{"compound": "MFM capacitor at V = 0 (film: Pca21 Hf0.5Zr0.5O2 (111), both electrodes: Ru (0001))", "system": "d = 6 cation planes, ordered cation sublattice, hcp Ru strained to be commensurate with the film, one domain, abrupt junctions, P referred to cubic fluorite, added H to outermost cation ratio of 1/2 at the top junction, P↓ (away from the top)", "method": "PBEsol on r2SCAN+rVV10 geometries", "remark": "the same calculation in HSE06 missed its lab check", "n-type Schottky barrier with polarisation pointing away from the interface [eV]": 1.60, "Φn (P pointing toward the interface) [eV]": 1.74, "Φp (P pointing away from the interface) [eV]": 2.41, "Schottky barrier for holes ΦBp (P toward the contact) [eV]": 2.27}
{"compound": "zinc blende Si0.5Ge0.5", "system": "defect pair of interstitial H and a Sn dopant on a Ge site (H(i)–Sn(Ge)), an ordered alloy, charge -1, C3v symmetry, local vibrational mode: the highest of 4, mainly a stretch of Si-H", "method": "HSE06 at r2SCAN's lattice", "remark": "the cell may be too small; rough, as the stretch pulls hard on its neighbours", "harmonic mode frequency ω (64-site supercell, Brillouin zone sampled at one point) [1/cm]": 1496}
{"compound": "hydrogenated amorphous silicon nitride (SiN:H) with 20% H (modelled as Si44N62H26)", "system": "one Ar atom, at one cell's lowest site, centred 3.26 Å from the nearest atom of the undisturbed glass, closest contact Ar to H 3.26 Å", "method": "r2SCAN+rVV10", "remark": "not checked against measurements; the glass is a bond-switching model", "incorporation energy relative to the isolated gas species (negative if bound) [eV]": -0.30, "ZPE correction to E_sol [eV]": 0.01}
{"compound": "amorphous InGaZnO4 of low density (4.75 g/cm³)", "system": "O atom (bonded to 2 In and 1 Ga at 1.85 to 2.30 Å), defect-free, quenched sample 3", "method": "r²SCAN", "remark": "such values missed their lab check; a learned potential made the glass", "¹⁷O C_Q [MHz]": 4.82, "quadrupolar asymmetry parameter ηQ": 0.76}
{"compound": "amorphous InGaZnO_x (In/Ga/Zn molar ratio 3/1/2)", "system": "12 Ga atoms, pristine structure from quench run 7", "method": "HSE06 on r2SCAN geometries", "remark": "such values missed their lab check; a learned potential made the glass", "mean absolute C_Q(⁷¹Ga) (all sites) [MHz]": 15.4, "⁷¹Ga QCC C_Q (mean magnitude over the 9 atoms with oxygen coordination number 4) [MHz]": 15.0, "⁷¹Ga QCC C_Q (mean magnitude over the 3 atoms with oxygen coordination number 5) [MHz]": 16.7}
{"compound": "amorphous In-Ga-Zn oxide (In:Ga:Zn = 1:1:4)", "system": "O atom (neighbours Zn at 1.96 Å (which has 4 O), Zn at 1.98 Å (4 O), Zn at 2.02 Å (4 O), Zn at 2.07 Å (5 O)), defect-free, quenched sample 4, 1 eV broadening, energy scale calibrated to ZnO's measured peak", "method": "r2SCAN with half a core hole", "remark": "not checked against measurements; a learned potential made the glass", "σ_peak (O K-edge absorption, 1st of 4 peaks) [Mb]": 1.09, "X-ray absorption cross-section σ at the 2nd of 4 O K-edge peaks [Mb]": 0.94, "absolute height of the 3rd of 4 oxygen K-edge absorption peaks [Mb]": 0.82, "O K-edge absorption cross section at the 4th of 4 peaks [Mb]": 0.48}
{"compound": "clean Si(001)-2x1", "system": "reaction PH3(g) → PH2* + H* (dissociative adsorption; PH2 goes to the Si atom and H to the As atom) at the two atoms of one dimer (bare Si and bare As), slab model with a 2.36 nm² lateral cell", "method": "transition-state theory on RPBE//r2SCAN+rVV10", "remark": "r2SCAN+rVV10 missed its lab check on barriers; a higher saddle may lie on the way; the adsorbed state is at another site", "log10 k_ads→TS (k in s⁻¹) at 400 °C": 4.1, "log10 k_ads→TS (k in s⁻¹) at 600 °C": 6.0, "log10 k_ads→TS (k in s⁻¹) at 800 °C": 7.3, "log10 k_ads→TS (k in s⁻¹) at 1000 °C": 8.1}
{"compound": "reaction CHC* → CH* + C* on Co/Si-terminated CoSi(100) precovered with 12.8 Si per nm²", "system": "slab area 1.17 × 10⁻¹⁴ cm² per cell", "method": "rev-vdW-DF2", "remark": "not checked against measurements; the surface itself rearranges; the products may have a lower form, or attract", "ΔEr (each adsorbed species calculated separately) [eV]": 0.57}
{"compound": "lone Cu adatom on the Mg-alloyed W(110) surface, with Mg in 25% of top-layer sites", "method": "RPBE", "remark": "not checked against measurements; the added element's arrangement is assumed", "Ea for hopping along the fast-diffusion direction [eV]": 0.705}
{"compound": "atomic H adsorbed on hydroxylated α-Al2O3(0001), with 5.1 terminal OH and 5.1 bridging OH per nm²", "system": "coverage of 0.73 nm⁻²", "method": "r2SCAN+rVV10", "remark": "not checked against measurements", "electronic adsorption energy ΔE_ads, exothermic negative [eV]": -0.24, "adsorption energy relative to ½ H2 [eV]": 2.10}
{"compound": "the aqueous cleavage of the Si-Si bond of SiH2(OH)-Si(SiH3)(GeH3)2 (a cluster model of SiGe) by HF2⁻", "system": "3 further explicit waters, etchant at 1 mol/L, associative path", "method": "ωB97M-V/C-PCM//B3LYP-D4", "remark": "this method missed its lab check", "ΔG of the product complex vs. separated reactants (25 °C) [kJ mol⁻¹]": -89.2}
{"compound": "reaction NbH2(Cp)* → NbH2* + (Cp)* on Si-terminated NbSi2(10-12)", "method": "RPBE//rev-vdW-DF2", "remark": "this method puts whole depositions too far uphill; the surface itself rearranges", "ΔEr (each adsorbed species calculated separately) [eV]": 1.97}
{"compound": "the aqueous cleavage of the B-O bond of B(OH)2-OSi(OH)3 (a cluster model of borosilicate glass) by water (helped by F⁻)", "system": "3 further explicit waters, etchant at 1 mol/L, associative path", "method": "B3LYP-D4/C-PCM", "remark": "this method missed its lab check", "free energy rise between the two structures that determine the ωB97M-V barrier (25 °C) [kJ mol⁻¹]": 41.4}
{"compound": "one Ca atom on a perfect, vacancy-free 1H-MoS2 ML sheet (freestanding)", "system": "landing site, 81 atoms in the sheet supercell", "method": "HSE06+rVV10 on r2SCAN+rVV10 geometries", "remark": "the spin state depends on the k-mesh", "highest occupied molecular orbital (HOMO) energy with respect to the vacuum on the atom's side of the sheet [eV]": -3.79, "lowest unoccupied molecular orbital (LUMO) energy with respect to the vacuum on the atom's side of the sheet [eV]": -3.56}
{"compound": "gas-phase dissociative ionization e⁻ + MoPhF5 → MoPhF4 + F⁺ + 2 e⁻", "method": "PBE0-D3(BJ)//ωB97X-D3(BJ)", "remark": "not checked against measurements", "0 K thermochemical limit for the reaction [eV]": 20.35}
{"compound": "carbon-doped oxide (SiCOH) with two CH3 for every three Si (amorphous Si27C18O45H54 model)", "system": "reaction Si-CH3 + H2 → Si-H + CH4 of one molecule with one Si-CH3 bond, molecule in place ahead of cleavage of one typical 1.83 Å bond, between the attacked Si center with 3 O and 1 C ligands and a leaving C connected to 3 H and 1 Si at 109, 110 and 113 degrees to that bond", "method": "r2SCAN+rVV10", "remark": "the glass is a bond-switching model", "Si–C distance (attacked atom to leaving atom) [Å]": 1.83, "distance of the molecule's attacking hydrogen atom from the attacked silicon atom [Å]": 4.32, "distance between the molecule's attacking and transferred hydrogen atoms [Å]": 0.75, "leaving C–transferred H separation [Å]": 3.36}
{"compound": "gas-phase reaction Hf(OMe)4(py) → Hf(OMe)4 + pyridine", "system": "py: pyridine", "method": "ωB97M(2)//PBE0-D3(BJ)", "remark": "not checked against measurements", "bond strength as the dissociation enthalpy at T = 298 K [kJ mol⁻¹]": 68.7}
{"compound": "(40-41) twin in WC-type TaN", "method": "RPBE", "remark": "not checked against measurements; a lower structure may exist", "excess energy of the grain boundary per unit area [J m-2]": 2.346}
{"compound": "the gas-phase dissociative ionization e⁻ + RhCp(CO)(CNMe) → RhCp(CNMe) + CO⁺ + 2 e⁻", "system": "CNMe: methyl isocyanide", "method": "r2SCAN-D4//ωB97X-D3(BJ)", "remark": "not checked against measurements; a ground state's spin is unsure", "0 K thermochemical limit for the reaction [eV]": 16.49}
{"compound": "gas-phase reaction Ba(NMe2)2 → BaH(NMe2) + MeN=CH2", "method": "PBE0-D3(BJ)", "remark": "not checked against measurements; the saddle lies below the separated products", "single-step enthalpy barrier at 298 K [kJ mol⁻¹]": 115.1, "entropy of activation at 298 K and 1 bar (one step) [J/(mol K)]": 7}
{"compound": "clean monoclinic HfO2(001)", "system": "ordered monolayer of the phosphonic acid C10H6F17O3P (R-PO(OH)2 → RPO3H* + H*, R = 1H,1H,2H,2H-perfluorodecyl, H* on a surface anion), grafting density 3.79 molecules/nm², 1 per simulation cell", "method": "optB88-vdW on rev-vdW-DF2 geometries", "remark": "this kind of calculation missed its lab check; such changes were mostly too negative; includes a rearrangement of the surface", "coating-induced work function change Δφ from the vacuum level shift under flat-band conditions [eV]": 0.12}
{"compound": "antiparallel bilayer of GaS in AbbA BaaB stacking", "system": "atomic planes listed from the bottom, A/B/C for anions and a/b/c for cations", "method": "optB86b-vdW", "remark": "not checked against measurements", "calculated Eg [eV]": 2.11}
{"compound": "Sn + Xe system (two neutral atoms in free space)", "system": "lowest state found, referenced to the free atoms", "method": "scalar-relativistic MP2", "remark": "not checked against measurements", "V(r = 0.8 Å) [eV]": 779.3, "V(r = 0.9 Å) [eV]": 497.4, "V(r = 1 Å) [eV]": 318.6, "V(r = 1.1 Å) [eV]": 207.9, "V(r = 1.2 Å) [eV]": 139.2, "V(r = 1.3 Å) [eV]": 95.42}
{"compound": "RuO3 on Al-terminated RuAl(100)", "method": "detailed balance with unit sticking on RPBE//rev-vdW-DF2", "remark": "the same calculation in rev-vdW-DF2 missed its lab check on binding energies", "log10 of the desorption rate constant in s⁻¹ at 200 °C": -37.2, "log10 of the desorption rate constant in s⁻¹ at 300 °C": -27.5, "log10 of the desorption rate constant in s⁻¹ at 400 °C": -20.7}
{"compound": "Al3Ti", "space_group": "I4/mmm", "system": "antisite disorder, D0_22 phase, LRO parameter η = 0.75, 1 = fully ordered, 0 = fully disordered", "method": "LDA on PBEsol geometries", "density of states at the Fermi level [states/(eV atom)]": 0.50, "energy per atom relative to the perfect crystal [eV atom⁻¹]": 0.107}
{"compound": "native tungsten oxide, modeled as amorphous WO3 with 4.1 OH groups per nm², relative to amorphous SiO2 with 4.1 OH groups per nm²", "system": "initial uptake of bis(cyclopentadienyl)ruthenium with no inhibitor, precursor supplied at 10 Pa", "method": "transition-state theory on optB88-vdW//r2SCAN+rVV10 (no better than guessing on published processes)", "remark": "r2SCAN+rVV10 missed its lab check on sticking probabilities; first steps on ideal surfaces, not a film's selectivity; one patch of a glass that a learned potential made; the slab has a lower form; this approach missed its lab check on selectivity; uptake on oxidised W is rough", "log10 of the uptake rate on oxidised W over that on SiO2 at 150 °C": 10.1, "log10 of the uptake rate on oxidised W over that on SiO2 at 250 °C": 7.3, "log10 of the uptake rate on oxidised W over that on SiO2 at 350 °C": 5.5}
{"compound": "zinc blende SiC", "system": "O dopant on a C site (OC), most stable configuration of each charge state", "method": "HSE", "remark": "not checked against measurements", "minimum principal component of the elastic dipole tensor for q = 0 (positive = expansive) [eV]": -3.3, "intermediate principal elastic dipole component, charge 0 (sign convention: positive = expansive) [eV]": -3.3, "largest principal value of the elastic dipole tensor in charge state 0 (positive for lattice expansion) [eV]": 8.7}
{"compound": "Rh", "space_group": "Fm-3m", "system": "randomly placed interstitial C atoms, mean over directions with stationary atoms, 12.0 defects for every 100 sites of the host lattice", "method": "r2SCAN + Kubo-Greenwood on PBEsol geometries", "remark": "not checked against measurements", "ρ0 [uOhm cm]": 18.0, "residual resistivity per unit defect concentration [μΩ cm per % of sites]": 1.5}
{"compound": "bare Mo(110)", "system": "MoOCl4 adsorbed on a full inhibitor layer of butylphosphonic acid (bound by BuPO3H2 → PC4H10O3* + ½ H2; 5.9 per nm²), less one molecule per cell,, 1.54 nm² cell, gas at 10 Pa", "method": "transition-state theory on optB88-vdW//r2SCAN+rVV10", "remark": "not checked against measurements; each molecule is taken to wait as the bound ion; the adsorbed precursor is ionized, so this holds only at about one per cell; the reference layer relaxed to a lower form; with estimated vibrations", "log10 of the equilibrium site occupancy (fraction of sites) by the intact molecule at 400 °C, neglecting reactions": 0.0}
{"compound": "the gas-phase reaction Co(EtCp)2 + HF → Co(EtCp)F + EtCpH", "method": "ωB97M-V//PBE0-D3(BJ)", "remark": "not checked against measurements; a ground state's spin is unsure; the products need a change of spin; the barrier from the reactants' complex may be much higher", "apparent enthalpy barrier of the single step at 298 K, relative to infinitely separated reactants [kJ mol⁻¹]": 77.8, "single-step activation free energy from separated reactants at 298 K and 1 bar [kJ mol⁻¹]": 117, "single-step activation free energy from separated reactants at 500 K and 1 bar [kJ mol⁻¹]": 146, "single-step activation free energy from separated reactants at 700 K and 1 bar [kJ mol⁻¹]": 176}
{"compound": "Sb adatom on freestanding monolayer β-antimonene", "method": "r2SCAN+rVV10+SOC", "remark": "such values missed their lab check", "transition level ε(+/0) measured from the VBM [eV]": -0.55, "transition level ε(+/0) measured down from the CBM [eV]": 1.78, "charge-state transition energy E(+1/0) on the absolute vacuum scale [eV]": -5.35, "transition level ε(0/−) measured from the VBM [eV]": 0.90, "transition level ε(0/−) measured down from the CBM [eV]": 0.33, "charge-state transition energy E(0/-1) on the absolute vacuum scale [eV]": -3.90}
{"compound": "(01-12) face of α-AlF3 after addition of one AlF3 formula unit", "system": "ligand transfer F* + SiCl4 → Cl* + SiFCl3, which hands Cl to the added Al atom (originally bonded to 5 F), periodic surface cell, 1.92 nm² in area", "method": "ωB97M-V//r2SCAN+rVV10", "remark": "r2SCAN+rVV10 missed its lab check on barriers; a higher saddle may lie on the way; the barrier may be largely the molecule's release from another site; the product has a lower form", "overall barrier including desorption (largest rise from any state to a later one) [eV]": 1.38}